Simulation summary

Crystal, Symmetry, Case, Functional, Remark, ω_max(Γ) [cm^-1], observed
Sr2GeTe2F2, P-4m2, -, DFT-HSE06, without LO-TO splitting, 266, -
Au1 Zn1, P-6m2, -, DFT-PBEsol, without LO-TO splitting, 163, -
Zn2Si, Fm-3m, -, DFT-r2SCAN, without LO-TO splitting, 243, -
Al1 Cu1 N2 Ti4, P-6m2, -, DFT-PBEsol, without LO-TO splitting, 613, -
In1 O4 Rb2 Tl1, P2/m, +2% isotropic strain within the (010) plane, DFT-PBEsol, without LO-TO splitting, 439, -
beta-Sn, -, "+2% equibiaxial strain in (110), other strain components zero", DFT-HSE06, without LO-TO splitting, 118, "unstrained Sn (β-Sn, I41/amd): highest zone-centre phonon = 132.5 cm⁻¹ (Γ5 mode, neutron scattering)"
Co2PtNi, I4/mmm, -1% biaxial strain in the (100) plane, PET-OMat-S (machine-learned potential), without LO-TO splitting, 246, -
Si1 Te2, Ibam, -, vdW-DF-cx, without LO-TO splitting, 393, -
Cs1 P4 Rb1 V2, F-43m, -, DFT-r2SCAN, without LO-TO splitting, 524, -
N1 Zr3, P6322, -, DFT-PBEsol, without LO-TO splitting, 511, -
Nb1 Ta1 Zn1, P4/nmm, -, DFT-PBEsol, without LO-TO splitting, 220, -
vacancy-ordered double perovskite Rb2PdBr6, -, -, DFT-PBEsol, without LO-TO splitting, 260, -
Al2 N3 Y1, Cmc21, -, DFT-PBEsol, without LO-TO splitting, 737, -
Br1 H1 Hg1, P1, lattice fixed to that of HgHI, r2SCAN+D3(BJ), without LO-TO splitting, 4391, -
CuAsS, P-3m1, on the lattice of CuAsSe, DFT-PBEsol, without LO-TO splitting, 314, -
Mo1 S4 V1, Pm, lattice fixed to that of ZrMoS4, rVV10, without LO-TO splitting, 361, -
Ge3 Si2 Sn1, Cm, -, GFN1-xTB (tight binding), without LO-TO splitting, 406, -
Ga1 In1 N5 Sc3, Imm2, -, DFT-PBEsol, without LO-TO splitting, 638, -
CdSn3TeSSe2, Amm2, on the lattice of CdZn3TeSSe2, DFT-PBEsol, without LO-TO splitting, 293, -
Cu1 Ir2 Zn1, P4mm, under uniaxial strain of -0.75% in the [100] direction, MACE-MPA-0 (machine-learned potential), without LO-TO splitting, 200, -
Ti2CoAl3, R-3m, -, DFT-HSE06, without LO-TO splitting, 545, -
S2 Se1 Sr4 Te1, Pmmm, -, DFT-HSE06, without LO-TO splitting, 217, -
Ag2 Au1, I4/mmm, -, MACE-MPA-0 (machine-learned potential), without LO-TO splitting, 134, -
In3 O6 Sc1, R3, lattice fixed to that of YIn3O6, DFT-r2SCAN, without LO-TO splitting, 570, -
In1 La1 Te2, R3m, -, PET-MAD-S 1.6 (machine-learned potential), without LO-TO splitting, 119, -
As4 Cd1 Ge2 Mg1, I-4, -, DFT-HSE06, without LO-TO splitting, 294, -
Ag1 Li1 O4 Sr2, P4/mmm, under uniaxial strain of -3% in the [001] direction, DFT-PBEsol, without LO-TO splitting, 573, -
Cd6 Pd1 Pt1 Sr2, Amm2, -, DFT-r2SCAN, without LO-TO splitting, 168, -
Cu1 Sc1 Si1, P63/mmc, -, DFT (LDA), without LO-TO splitting, 373, -
In1 Na1 O2, I-42d, -, HISS, doubtful: it relaxed to a cell whose proportions differ from the given one's by over 8%; without LO-TO splitting, 679, -
Cd1 Hg3 S5 Sn1, R3m, -, DFT-PBEsol, without LO-TO splitting, 275, -
Nb1 Re2 Zr1, P4/mmm, sheared by +3.38% between the [100] and [001] axes, DFT-PBEsol, without LO-TO splitting, 282, -